[DFT (r2SCAN)] Hf6ZrIn (space group Amm2): maximum ρλ over the transport axes = 34.8 ×10⁻¹⁶ Ω m²
[DFT (r2SCAN)] Zr3Sn4Sb2 (space group C2, #5): maximum ρλ over the transport axes = 27.4 ×10⁻¹⁶ Ω m²
[DFT (r2SCAN)] ordered AuSb0.5As0.5 (space group R-3m, #166): maximum ρλ over the transport axes = 10.8 ×10⁻¹⁶ Ω m²
[DFT (r2SCAN)] SrRh2PdGa4 (space group R-3m, #166): maximum ρλ over the transport axes = 59.2 ×10⁻¹⁶ Ω m²
[DFT (r2SCAN)] SmRuSi (space group P4/nmm): maximum ρλ over the transport axes = 16.7 ×10⁻¹⁶ Ω m²
[DFT (r2SCAN)] Pt2Zn4GaAl (space group P-6m2, #187): maximum ρλ over the transport axes = 24.9 ×10⁻¹⁶ Ω m²
[DFT (r2SCAN)] CaAu3 (space group P63/mmc): maximum ρλ over the transport axes = 13.3 ×10⁻¹⁶ Ω m²
[DFT (r2SCAN)] Ta3V3B4 (space group Amm2, #38): maximum ρλ over the transport axes = 16.9 ×10⁻¹⁶ Ω m²
[DFT (r2SCAN)] Cr2MnB2 (space group P4/mbm): maximum ρλ over the transport axes = 41.0 ×10⁻¹⁶ Ω m²
[DFT (r2SCAN)] Sc7Ru2Te2 (space group Imm2, #44): maximum ρλ over the transport axes = 108 ×10⁻¹⁶ Ω m²
[DFT (r2SCAN)] IrZn4 (space group C2/c, #15): maximum ρλ over the transport axes = 20.6 ×10⁻¹⁶ Ω m²
[DFT (r2SCAN)] Y2RhB6 (space group Pbam, #55): maximum ρλ over the transport axes = 28.8 ×10⁻¹⁶ Ω m²